DFT results

At the r²SCAN level, Zr2Fe2Al (Immm) shows a stiffness matrix element C44 of 39.5 GPa, a stiffness matrix element C55 of 59.4 GPa and a stiffness matrix element C66 of 77.1 GPa.

According to r²SCAN, Au2Ga2Se3S (C2) has a stiffness matrix element C11 of 53.3 GPa, a stiffness matrix element C12 of 28.2 GPa, a stiffness matrix element C13 of 12.6 GPa, a stiffness matrix element C22 of 59.3 GPa, a stiffness matrix element C23 of 21.7 GPa and a stiffness matrix element C33 of 58.6 GPa.